Calculated properties

DD-r2SCANH with spin-orbit coupling run on MgFr2H4 (C2/m, #12) finished: calculated band gap = 5.79 eV